Computed values

crystal; symmetry; case; theory; atomic volume [Å³ per atom]
orthorhombic Ti2RuSi2; Immm, orthorhombic; under biaxial strain of -0.8% in the (001) plane; r²SCAN+SOC; 14.5